When the (100) surface of Ti2Co3Al (space group Cmmm) (8.2 Å film) is calculated with PET-OMat-S (machine-learned potential), the surface energy is 1.88 J/m2. We ran PET-OMat-S (machine-learned potential) on the (010) surface plane of SnSi6C (space group Cm) (t_film = 7.3 Å) and found that its surface energy is 0.98 J/m2. We ran PET-OMat-S+D3(BJ) (machine-learned potential) on the (100) surface plane of Cd5S2Te3 (space group Imm2) (t_film = 4.4 Å) and found that its surface energy is 0.35 J/m2. When the (100) surface of MnAgZn (space group P4/nmm) (6.9 Å film) is calculated with DFT-LDA (remark: doubtful: it includes the strain energy of another functional's geometry), the surface energy is 2.43 J/m2. We ran r²SCAN on the (110) surface plane of Ca3Mg2Al (space group P4/mmm) (t_film = 10.8 Å) and found that its surface energy is 0.69 J/m2. When the (101) surface plane of Zr2N2O (space group I4/mmm) (t_film = 11.3 Å) is calculated with DFT-LDA (remark: doubtful: it includes the strain energy of another functional's geometry), the surface energy is 1.17 J/m2. We ran DFT-LDA on the (001) surface plane of KAlS2 (space group C2/c) (t_film = 5.1 Å) (remark: doubtful: it includes the strain energy of another functional's geometry) and found that its surface energy is 0.39 J/m2. We ran rev-vdW-DF2 on the (100) surface plane of YRh2Zn2 (space group P4/mbm) (t_film = 7.2 Å) (remark: doubtful: it includes the strain energy of another functional's geometry) and found that its surface energy is 1.89 J/m2. We ran HISS+SOC on the (100) surface plane of Y2Sb (space group I4/mmm) (t_film = 6.6 Å) (remark: doubtful: it includes the strain energy of another functional's geometry) and found that its surface energy is 0.91 J/m2. When the (010) surface plane of ZrMoN2 (space group Pnma) (t_film = 7.6 Å) is calculated with DFT-LDA (remark: doubtful: it includes the strain energy of another functional's geometry), the surface energy is 2.80 J/m2. We ran PET-MAD-S 1.6 (machine-learned potential) on the (11-20) surface plane of AuIn4Sb (space group R-3m) (t_film = 4.6 Å) and found that its surface energy is 0.51 J/m2. When the (001) surface plane of Ru2Si (space group C2/m) (t_film = 5.4 Å) is calculated with r2SCAN+rVV10 (remark: doubtful: it includes the strain energy of another functional's geometry), the surface energy is 2.97 J/m2. We ran MACE-MPA-0 (machine-learned potential) on the (10-10) surface plane of PdNiSn (space group P-62m) (t_film = 6.1 Å) and found that its surface energy is 1.25 J/m2. When the (11-20) surface plane of TiPtGa (space group P63/mmc) (t_film = 6.5 Å) is calculated with r²SCAN, the surface energy is 1.98 J/m2. When the (110) surface plane of Sn2SiGe2 (space group C2/m) (t_film = 9.7 Å) is calculated with PET-OMAD-S (machine-learned potential) (remark: doubtful), the surface energy is 0.64 J/m2. When the (010) surface of TaNbW6 (space group Imm2) (6.7 Å film) is calculated with r²SCAN, the surface energy is 3.45 J/m2.